First-principles data

optB88-vdW//rev-vdW-DF2 run on Al(CH3)Br(ads) → Al(CH3)(ads) + Br(ads) on the Mo(110) surface (remark: the same calculation in rev-vdW-DF2 missed its lab check; a bond is so stretched that an adsorbate may be little more than its pieces; the top lies below the separated reactants or products) finished: activation energy from the adsorbed reactant = -0.01 eV